Task: estimate the DFT (PBE) result for tungsten dioxide in P2$_1$/c (remark: doubtful: it includes the strain energy of another functional's geometry).
Answer: formation enthalpy -1.58 eV atom⁻¹
Experimentally, it has a formation enthalpy of -587 kJ/mol.